Calculations on the (11-20) surface of SnSiGe2 (space group R3m) (8.2 Å film, hydrogen-capped) with GGA-PBEsol yield an electron affinity χ of 3.53 eV.

With DFT-LDA, we obtain for a neutral vacant S site (VS) (next to 3 Cr) in hexagonal MoCrS4 (space group No. 187) (24-atom supercell) (remark: doubtful) a net magnetic moment of the simulation cell (spin only) of 4 μ_B and a highest spin moment of any atom of 1.832 μ_B.